Compound  Space group  System  Theory  Energy of formation [eV]
Pd5Bi2  P-1  neutral Pd vacancy (site 1 of 4), 28-atom cell, Bi-rich  PET-MAD-S 1.6 (machine-learned potential)  0.20